DFT results

aqueous-phase Si–C bond cleavage by H2O in a Si(OH)F₂-CH₃ cluster model of low-k organosilicate glass, associative pathway in pure water, 3 extra explicit H2O by ωB97M-V/C-PCM//B3LYP-D4 (remark: this method missed its lab check; the change with temperature is unreliable) => per-bond log10 TST rate (rate in s⁻¹) in water alone at T = 80 °C -14.3, per-bond log10 TST rate (rate in s⁻¹) in water alone at T = 160 °C -10.8
indium antimonide (No. 216), In-site As at the (111) ISF, charge state 0 by r²SCAN (VASP) => relaxation volume far from the fault -0.5 Å3
S migration in bulk fcc Rh by GGA-PBEsol (remark: the same calculation in r2SCAN missed its lab check) => activation energy for migration of the S–vacancy pair on Rh sites 1.11 eV, migration barrier of the S interstitial or interstitialcy 1.97 eV
adsorbate-free Ru(0001), etch step HCl(g) → Cl (on 3 Ru) + H (on 3 Ru) (HCl breaking its H-Cl bond), lateral cell area of 1.01 nm² by r²SCAN+rVV10 (remark: not checked against measurements; no saddle was found) => activation barrier from the start of the path 0.00 eV
tungstenite (tungsten disulfide) (No. 194), Ba_{W} center by r²SCAN+rVV10 (remark: this charge state isn't settled) => Ba–S nearest-neighbour bond length for charge 0 2.64 Å, barium displacement from the lattice site in the 0 charge state 0.77 Å
gaseous Ta(NEt2)2, name: bis(diethylamido)tantalum by r²SCAN-D4//ωB97X-D3(BJ) (remark: not checked against measurements) => vertical IP 5.37 eV
clean silicon (001) 2×1 surface with one arsenic atom in the nearest like top-layer site not bonded to the site, reaction SiH4(g) → SiH3* + H* (dissociative adsorption) at the two atoms of one dimer (bare Si and bare Si), 2.36 nm² slab cell by r²SCAN+rVV10 (remark: not checked against measurements) => reactant adsorption energy (negative if bound) -0.44 eV, reaction energy with the separated reactants as the zero of energy, to the product -2.32 eV
Ir atom dissolved interstitially in amorphous Ru₇₀Ta₃₀, largest interstitial voids as initial sites, relaxed, arithmetic mean over sites by RPBE on r²SCAN geometries (remark: the same calculation in r2SCAN missed its lab check; a learned potential made the glass; single hops understate the barrier to diffusion) => lowest single-hop migration barrier 1.82 eV
gaseous MoCl(OEt), name: chloro(ethoxo)molybdenum by ωB97M-V//ωB97X-D3(BJ) (remark: not checked against measurements) => vertical IP 7.78 eV, AIE 7.34 eV, vertical electron affinity (VEA) 0.91 eV, adiabatic EA 1.41 eV, vertical detachment energy of the anion 1.97 eV
bare tungsten(110), trichloro(cyclopentadienyl)hafnium adsorbed on a full inhibitor layer of bis(dimethylamino)dimethylsilane (bound by SiMe2(NMe2)2 → SiC4H12N* + C2H6N*; 1.3 per nm²), less one molecule per cell,, lateral cell area: 1.48 nm² by r²SCAN+rVV10 (remark: the inhibitors move aside, over an unknown barrier) => nearest-neighbor distance from the molecule's Cl to surface W 2.53 Å, nearest-neighbor distance from the molecule's Hf to surface W 2.86 Å, height of the precursor Hf atom above the topmost heavy atom of the undisturbed layer -1.1 Å, q_Bader of the adsorbed molecule -0.75 e
gaseous GaMe(OMe), name: methoxo(methyl)gallium by binary-encounter-Bethe (BEB) theory on Hartree-Fock orbitals with an ωB97M-V threshold (remark: not checked against measurements) => total electron impact ionisation cross-section at 50 eV 9.65 Å², total electron impact ionisation cross-section at 70 eV 10.3 Å², total electron impact ionisation cross-section at 100 eV 10.2 Å², total electron impact ionisation cross-section at 200 eV 8.38 Å², total electron impact ionisation cross-section at 500 eV 5.16 Å², total electron impact ionisation cross-section at 1000 eV 3.23 Å²
gaseous Zn2(C6H12NS2)4 in the saturated vapor over solid Zn2(C6H12NS2)4 (C6H12NS2 has SMILES CCN(C(=S)[S-])C(C)C), molecular solid, space group: P21/c, formula units per primitive cell: 2 by r²SCAN-D4//rev-vdW-DF2 (remark: the same calculation in rev-vdW-DF2 missed its lab check on differences between like compounds; melting and decomposition are ignored; this method overstates metal-organics' vapor pressures, on average over tenfold) => equilibrium mole fraction at the temperature corresponding to a vapor pressure of 1 mmHg 6.5e-07
Si-site-doped SiGe (F-43m) with 2.2×10²⁰ Bi atoms per cm³ (0.926% of that sublattice), long-range-ordered alloy, regularly spaced neutral dopants, constrained to the pristine r2SCAN cell, no SO coupling by r2SCAN meta-GGA (remark: not checked against measurements; the Fermi level is uncertain) => Fermi level relative to the conduction band minimum 0.111 eV
gaseous MoBr3 by ωB97X-D3(BJ) => μ 0.01 D
Zn-substituted polar orthorhombic Hf₀.₅Zr₀.₅O₂ with Zn on 6.25% of cation sites and 3.12% of the O sites vacant to compensate it, unstressed, disorder represented by a single Hf₁₅Zr₁₅Zn₂O₆₂ quasirandom cell by HSE06 hybrid DFT (remark: not checked against measurements) => bulk modulus K (VRH) 201 GPa, Hill average of the shear modulus, μ_H 97 GPa
SiH₃OC(CH₃)(CHC(CH₃)(O))* → SiH₃* + acac* on Cu(111), acac: acetylacetonate by harmonic transition-state theory on RPBE//rev-vdW-DF2 (remark: it probably has a faster way to split) => log10 of the reverse rate coefficient in s⁻¹ per surface site at 300 °C, for unit coverages of the reacting species 6.3, log10 γ at 300 °C, γ = reaction probability per gas-surface collision -17.4
InGaZnO₄ with an amorphous structure, O atom (bonded to 1 In, 1 Ga and 1 Zn; 3.19 Å from the defect) at interstitial H (charge +1; as a hydroxyl; nearest metals Ga at 2.5 Å, Ga at 2.6 Å, In at 2.6 Å, Ga at 2.9 Å and Zn at 3.1 Å) by HSE06 on r²SCAN geometries (remark: such values missed their lab check; a learned potential made the glass) => C_Q(¹⁷O) 4.04 MHz
a-SiO₂ with a surface OH coverage of 4.1 per nm², (cyclopentadienyl)trimethoxohafnium adsorbed on a full inhibitor layer of bis(dimethylamino)dimethylsilane (bound by SiMe2(NMe2)2 + H* → SiC4H12N* + C2H7N; 2.1 per nm²), in-plane cell area 1.45 nm², pressure of the gas 10 Pa by transition-state theory on ωB97M-V//r²SCAN+rVV10 (remark: not checked against measurements; one patch of a glass that a learned potential made; the slab has a lower form; with estimated vibrations) => log10 of the equilibrium fractional coverage of the molecular (non-dissociated) precursor state at 250 °C, ignoring its reactions -6.4
amorphous indium zinc oxide with an atomic In:Zn ratio of 1:3, Zn atom (bonded to 4 O; 3.43 Å from the defect) at an O vacancy holding one H (charge -1; as H on metal; the missing O was bonded to 3 In and 1 Zn; nearest metals In at 1.7 Å, Zn at 2.0 Å, Zn at 2.2 Å, Zn at 2.7 Å and Zn at 3.0 Å) by r2SCAN meta-GGA (remark: such values missed their lab check; a learned potential made the glass; it may ionize in a larger cell; metals trap two of the electrons, and in HSE06 such forms are almost never as stable as charge +1) => nuclear quadrupole coupling constant C_Q of ⁶⁷Zn -8.6 MHz, asymmetry parameter η of the electric field gradient tensor 0.70
(101̄0) palladium silicide surface (No. 189), outer planes as cut: Pd/Pd2Si/Pd/Si at depths of 0.0/1.5/3.0/3.4 Å by RPBE//rev-vdW-DF2 (remark: not checked against measurements) => WF 4.13 eV; vs observed: Pd2Si (P-62m): work function = 5.1 eV (approximate mid-value of reported values)
hydroxylated (1̄11) surface of monoclinic HfO₂ with 2.3 terminal OH/nm² and 2.3 bridging OH/nm², band of the Hf-O stretch of OH bonded to Hf (mixed with the motion of the slab's own bonds; one mode per cell) at the reacting site before the step O-H* + HfBr4 → O-HfBr3* + HBr, lateral cell size 1.3 nm² by r²SCAN+rVV10 => average bond length for the stretching mode 2.037 Å, Cartesian interatomic force constant along the bond 12.6 eV/Å²
single-layer MoS₂ after substitution of 1.4 S/nm² by F, lateral cell area of 1.40 nm² by r²SCAN+rVV10 (remark: from a provisional projection) => bond-averaged F-Mo ICOHP for added F atoms with Mo coordination number 3 -1.83 eV, avg. F-Mo bond order from ICOBI, added F on 3 Mo 0.22
gaseous GeCl(OH)2⁺, singlet, cation of: chlorodihydroxogermanium by ωB97X-D3(BJ) => Ge–Cl interatomic distance 2.034 Å, germanium–oxygen distance (centre to ligand) 1.693 Å, minimum bond angle θ(Cl–Ge–O) 118 degrees, largest Cl–Ge–O bond angle 125 degrees, O–Ge–O valence angle 117 degrees
(OH + H)/Si(100)-(2×1) (1 OH and 1 H per dimer, all OH on the same side of the row), reaction Si-H* + Ru(EtCp)2 → Si-Ru(EtCp)* + EtCpH (Ru(EtCp)2 = bis(ethylcyclopentadienyl)ruthenium) at a full inhibitor layer of (dimethylamino)trimethylsilane (bound by SiMe3(NMe2) + H* → SiC3H9* + C2H7N; 3.4 per nm²), in-plane cell area 1.18 nm², pressure of the gas 10 Pa by transition-state theory on HSE06-D3(BJ)//r²SCAN+rVV10 (remark: not checked against measurements; crowded by its periodic images; from a constrained structure, not a true saddle; with estimated vibrations) => log k (base 10, k in s⁻¹) for the surface reaction from the adsorbed state at 250 °C -63.7
second intermediate in the aqueous cleavage of the Sn-O bond of Sn(OH)3-OSi(OH)3 (a cluster model of a silicate of Sn) by HCl, 3 further explicit waters, etchant at 1 mol/L, its parts already together, a path on which the metal first binds the new group; at this point: with the bond whole and a new group other than water on the metal by ωB97M-V/SMD//B3LYP-D4 => Sn-O WBO (bond to leaving group) 0.27, IAO charge on the central Sn atom 1.83 e, charge of the departing O atom in the intrinsic atomic orbital basis -0.87 e, bond order (Wiberg) of the new Sn–Cl linkage 0.68
fluorine substituting for oxygen in amorphous indium gallium oxide with In:Ga = 1:2, O site originally coordinated by three Ga (1.90, 1.90, 1.97 Å) and one In (2.54 Å), E_F at the CBM, referenced to ½F₂ and ½O₂ by HSE06 hybrid DFT (remark: a learned potential made the glass; not checked against measurements; one site in one model) => formation energy at charge +1 0.06 eV
gas-phase reaction SiF3(OEt) → SiHF3 + MeCHO by transition-state theory on ωB97M(2)//PBE0-D3(BJ) (remark: not checked against measurements) => common logarithm of the unimolecular rate coefficient in the high-pressure limit (s⁻¹), 200 °C -21.5, common logarithm of the unimolecular rate coefficient in the high-pressure limit (s⁻¹), 300 °C -15.4, common logarithm of the unimolecular rate coefficient in the high-pressure limit (s⁻¹), 400 °C -11.1
a-InGaZnO (In:Ga:Zn = 2:2:1), O atom (bonded to 1 In, 1 Ga and 2 Zn; 3.01 Å from the defect) at interstitial H (charge -1; as H on metal; nearest metals Zn at 1.6 Å, In at 1.9 Å, In at 3.0 Å, Zn at 3.3 Å and Zn at 3.3 Å) by HSE06 on r²SCAN geometries (remark: such values missed their lab check; a learned potential made the glass; usually not the lowest form at this charge; includes a lasting rearrangement of the glass) => C_Q(¹⁷O) 2.94 MHz
Si-terminated hexagonal MoSi₂(101̄1) with adsorbed MoOBr by rev-vdW-DF2 (remark: this method missed its lab check) => E_ad (negative = bound) -5.55 eV, formation energy ΔE_f with respect to solid molybdenum and gaseous HBr, H₂O and H₂ -2.16 eV
beta-silicon nitride, B_{Si}-C_{N}, charge +2, C1 symmetry, local vibrational mode: the 3rd highest of 3 by HSE06 at r²SCAN's lattice (remark: may lie within the host's longitudinal optical band) => harmonic wavenumber 1154 cm-1
first transition state in the aqueous cleavage of the Si-O bond of Si(OH)3-OSO2OH (a cluster model of SiO2 in sulfuric acid) by water (helped by H3PO4), 3 further explicit waters, etchant at 1 mol/L, associative path; at this point: Si-O forms by ωB97M-V/SMD//B3LYP-D4 => Si-O WBO (bond to leaving group) 0.60, IAO charge on the central Si atom 1.91 e, charge of the departing O atom in the intrinsic atomic orbital basis -0.95 e, Wiberg index for the partially formed Si-O bond 0.19
hydrogenated a-SiCN containing 39 atom % H (Si₃₆N₂₂C₂₈H₅₄ supercell), reaction Si-H + HCl → Si-Cl + H2 of one molecule with one Si-H bond, for one typical Si–H bond of length 1.49 Å, with Si bound to 2 H and 2 C and the departing H bound to 1 Si by PBE0-D3(BJ) on r²SCAN+rVV10 geometries (remark: the glass is a bond-switching model) => calculated E_g(Γ) before the molecule arrives 5.46 eV, calculated supercell band gap at Γ with the unreacted molecule nearby 5.51 eV, calculated E_LUMO − E_HOMO at Γ for the TS cell 4.80 eV, calculated product-state energy gap of the cell at the Gamma point 5.48 eV